[HSE06] Ag_In defect in a free-standing InSe monolayer (remark: such values missed their lab check): charge-state transition level (-1/0) referenced to the VBM = 1.71 eV, charge-state transition level (-1/0) under the CBM = 0.56 eV, ε(0/-1) vs. vacuum = -4.73 eV
[DD-RSH-CAM] wurtzite cadmium(II) selenide (P63mc), Cd-site Si (Si(Cd)) (remark: spin-orbit coupling matters here, and is left out): charge-state transition level (0/+2) referenced to the VBM = 2.01 eV, charge-state transition level (0/+2) under the CBM = 0.09 eV
[HSE06] α-quartz silicon(IV) oxide (P3221), Cu interstitial defect (Cu(i)), net spin 1 μB at charge 0 and 0 μB at charge -1, in a metastable form at charge 0 (remark: one charge is never the lowest (negative U)): charge-state transition level (-1/0) referenced to the VBM = 3.82 eV, charge-state transition level (-1/0) under the CBM = 4.00 eV
[HSE06] N occupying the oxygen site in underdense a-InGaZnO4 (ρ = 5.24 g cm⁻³), at an O site originally bonded to Ga at 1.81 Å, Ga at 1.85 Å, Zn at 2.01 Å (remark: a learned potential made the glass; not checked against measurements, and a related check on crystals missed; one site in one model; may include the glass's own relaxation; includes a lasting rearrangement of the glass): charge-state transition level (-1/+1) referenced to the VBM = 1.54 eV
[DD-RSH-CAM] 3C-SiC (F-43m), Ba on Si's site: charge-state transition level (+1/+2) referenced to the VBM = 0.97 eV, charge-state transition level (+1/+2) under the CBM = 1.48 eV, charge-state transition level (0/+1) referenced to the VBM = 1.47 eV, charge-state transition level (0/+1) under the CBM = 0.98 eV, charge-state transition level (-1/0) referenced to the VBM = 1.92 eV, charge-state transition level (-1/0) under the CBM = 0.52 eV
[r²SCAN with HSE06 band edges] alpha-Al2O3 (R-3c), Rh on Al's site (remark: less sure for a partly filled d or f shell; a charge may not be stable; an unsure finite-size correction; the carriers may be the host's own; the host's gap may be too narrow): charge-state transition level (+2/+3) referenced to the VBM = 0.23 eV, charge-state transition level (+2/+3) under the CBM = 7.87 eV
[DD-r²SCAN] monoclinic hafnium(IV) oxide, C–H defect pair (C(O)–H(i)), on the O site with 4 Hf neighbours at a mean 2.20 Å, net spin 1 μB at charge -2 and 0 μB at charge -3 (remark: one charge is never the lowest (negative U); the pair isn't bound at some charges): charge-state transition level (-3/-2) referenced to the VBM = 3.70 eV, charge-state transition level (-3/-2) under the CBM = 2.88 eV
[r²SCAN with HSE06 band edges] B-ditantalum pentoxide, Ta-site Pt (Pt(Ta)) (remark: spin-orbit coupling matters here, and is left out; less sure for a partly filled d or f shell; the host's gap is unsure): charge-state transition level (-1/0) referenced to the VBM = 1.52 eV, charge-state transition level (-1/0) under the CBM = 3.22 eV
[r²SCAN+rVV10 with HSE06 band edges] 2H-tungsten(IV) selenide (P63/mmc), Si interstitial defect (Si(i)) (remark: a lower state may be missing): charge-state transition level (0/+2) referenced to the VBM = 0.76 eV, charge-state transition level (0/+2) under the CBM = 0.74 eV
[rev-vdW-DF2] Te substituting for Mo in free-standing monolayer 2H-MoTe2 (remark: such values missed their lab check): charge-state transition level (+1/+2) referenced to the VBM = -0.56 eV, charge-state transition level (+1/+2) under the CBM = 1.67 eV, ε(+2/+1) vs. vacuum = -5.64 eV, charge-state transition level (0/+1) referenced to the VBM = 0.06 eV, charge-state transition level (0/+1) under the CBM = 1.04 eV, ε(+1/0) vs. vacuum = -5.02 eV
[PBEsol on r²SCAN geometries] Ru_i in amorphous La2Si2O7, mean over cells' lowest sites (remark: not checked against measurements; a learned potential made the glass): charge-state transition level (+3/+4) referenced to the VBM = 0.91 eV, charge-state transition level (+2/+3) referenced to the VBM = 1.37 eV, charge-state transition level (+1/+2) referenced to the VBM = 2.15 eV
[r²SCAN+rVV10 on r²SCAN geometries] an extra Mo atom in amorphous Zn2SiO4, mean over cells' lowest sites (remark: not checked against measurements; a learned potential made the glass; charge or spin leaves the guest in some cells; an electronic state is unsure): charge-state transition level (0/+1) referenced to the VBM = 2.55 eV